DFT results

| compound | symmetry | case | functional | remark | result |
|---|---|---|---|---|---|
| a-SiO2 terminated by OH at an areal density of 4.1 nm⁻² | - | band of the bend of CH bonded to two C and Hf (mixed with the C-C stretch of CH bonded to two C and Hf; the highest in wavenumber of 6 such; 2 modes per cell) at the reacting site after the step O-H* + O-Hf(C5H5)(NMe2)2* → (O)2Hf(C5H5)(NMe2)* + HNMe2 (earlier: HfCp(NMe2)3 binds at O-H and loses NMe2 as HNMe2), supercell cross-section 1.5 nm² | DFT-PBEsol | such values missed their lab check in r2SCAN+rVV10; one small patch, and a learned potential made the glass; the product may have lower forms | harmonic wavenumber (intensity-weighted mean) 1427 cm-1 |
| diamond cubic Si | Fd-3m, cubic | interstitial H complexed with substitutional S, charge +1, C3v symmetry, local vibrational mode: the highest of 2, mainly a stretch of Si-H | HSE06 at r2SCAN's lattice | - | harmonic wavenumber (64-site cell, one k-point) 1960 cm-1 |
| ZrO2(-111) (monoclinic, hydroxylated, 4.5 bridging OH/nm²) | - | band of the rock of CH3 bonded to Si (mixed with the antisymmetric Si-C stretch of CH3 bonded to Si; the 2nd highest in wavenumber of 3 such; 2 modes per cell) at the reacting site after the step O-H* + SiMe3(NMe2) → O-SiMe3* + HNMe2, supercell cross-section 1.3 nm² | rev-vdW-DF2 | such values missed their lab check in r2SCAN+rVV10; the product may have lower forms | harmonic wavenumber (intensity-weighted mean) 742 cm-1 |
| (0001)-oriented α-Al2O3 with a hydroxylated surface (15.3 bridging OH sites/nm²) | - | band of the O-H stretch of OH bonded to two Al (the higher in wavenumber of 2 such; 3 modes per cell) at the reacting site before the step O-H* + SiMe2(NMe2)2 → O-SiMe2(NMe2)* + HNMe2, supercell cross-section 1.4 nm² | r2SCAN+rVV10 | such values missed their lab check in r2SCAN+rVV10 | harmonic wavenumber (intensity-weighted mean) 3865 cm-1; anharmonic wavenumber (Morse estimate) 3678 cm-1; harmonic wavenumber with D in place of H 2813 cm-1 |
| cubic Y2O3 | Ia-3 | F on O's site next to N on O's site, charge 0, C1 symmetry, local vibrational mode: the only one | DFT-r2SCAN | its lab check passed, but had no case like this; may lie within the host's longitudinal optical band | harmonic wavenumber 653 cm-1; harmonic wavenumber (¹⁵N in place of ¹⁴N at the defect's N) 639 cm-1 |
| bare monoclinic HfO2(-111) | - | band of the umbrella of CH3 bonded to Si (3 modes per cell) at the reacting site after the step SiMe3(NMe2) → SiMe3* + NMe2*, 1.3 nm² cell | DFT-PBEsol | such values missed their lab check in r2SCAN+rVV10; the product may have lower forms | harmonic wavenumber (intensity-weighted mean) 1204 cm-1 |
| 4H-CSi | - | interstitial O complexed with interstitial N, 4H polytype, charge -1, Cs symmetry, local vibrational mode: the 3rd highest of 5 | RPBE at r2SCAN's lattice | may lie within the host's longitudinal optical band | harmonic wavenumber 999 cm-1 |
| C | Fd-3m, cubic | interstitial H complexed with substitutional Si, charge -1, C3v symmetry, local vibrational mode: the 2nd highest of 2, 2-fold degenerate | DFT-r2SCAN | - | harmonic wavenumber 1896 cm-1; harmonic wavenumber (from the fewer displacements used to compare functionals) 1901 cm-1 |
| gaseous OBr2 | - | name: oxygen dibromide | ωB97X-D3(BJ) | - | harmonic wavenumber (mode 1 of 3 in ascending order) 191 cm-1; harmonic wavenumber (mode 2 of 3 in ascending order) 584 cm-1; harmonic wavenumber (mode 3 of 3 in ascending order) 732 cm-1 |
| β-N4Si3 | - | interstitial O complexed with interstitial H, charge +1, C1 symmetry, local vibrational mode: the 2nd highest of 2, a bend or wag of H across its bond to O | RPBE at r2SCAN's lattice | - | harmonic wavenumber 1325 cm-1 |